Ti2Pt3Zn (100) [C2/m, #12], 4.1 Å film | r²SCAN | workfunction 4.15 eV
Ca2Ru4B2Sn3Si [I4mm, #107] | HSE06 | V/N 17.5 A^3/atom
Sn5Ge10Si [P3m1], neutral Li interstitial, 48-atom cell, from the pure elements | optB88-vdW (remark: doubtful: it includes the strain energy of another functional's geometry) | defect formation enthalpy ΔHf -0.08 eV
Zr3Ti3CoS2 [P-62m, #189] | r²SCAN | density of electronic states g(E) within roughly 0.4 eV on either side of the Fermi level 0.733 states/eV per atom | VRH shear modulus G 83.90 GPa | Hill-averaged Young's modulus 211.8 GPa | second-order elastic constant C11 242.6 GPa | second-order elastic constant C12 85.68 GPa | second-order elastic constant C13 109.4 GPa
RbK3Na2As2 [P3m1, #156] | PET-OMat-S (machine-learned potential) | V/N 34.7 A^3/atom
Se5S3 [P1, #1] | r2SCAN+D3(BJ) | VRH shear modulus G 8.68 GPa | Hill-averaged Young's modulus 21.65 GPa | highest Γ-point phonon frequency of the simulation cell 419.8 cm^-1 | mixing enthalpy (reference states: Se and S, both in space group C2/c) 27.25 meV per atom | νH 0.247
Mn6Cu5AuGa6 [P-62m, #189], middle pair | PBEsol+DMFT | largest long-lived d-shell local moment in the paramagnetic state 3.189 μB | largest unscreened (instantaneous) d-shell local moment 3.412 μB
Sc3PtGa2Al3 (10-10) [P-62m, #189], 11.5 Å film | HSE06 | workfunction 3.79 eV
Mo3VS6Se2 [Pm, #6], neutral selenium vacancy (Vac_{Se}) (next to 1 Mo and 2 V), 24-atom cell | LDA (remark: doubtful: the average over energy may be far from the value at the Fermi level itself, and can even change the other way) | density of electronic states g(E) within roughly 0.4 eV on either side of the Fermi level 0.244 states/eV per atom
AsSeCl [P6_3mc, #186] | LDA | hole effective mass (harmonic mean over directions) 0.702 m₀ | VRH shear modulus G 19.87 GPa | Hill-averaged Young's modulus 49.96 GPa | second-order elastic constant C11 90.32 GPa | second-order elastic constant C12 29.06 GPa
Mg4SSe3 [Pmn2_1, #31], phosphorus at the sulfur position (P_{S}), 1 in 4 | HSE06 | calculated maximum gap around the Fermi energy 2.039 eV | calculated HOMO-LUMO gap 1.425 eV | net magnetic moment of the simulation cell (spin only) 1 μB | largest atomic spin magnetic moment 0.474 μB
TiNi4Al5 [P4/mmm], (101) surface, 11.2 Å film | r²SCAN | calculated Eg 0.00 eV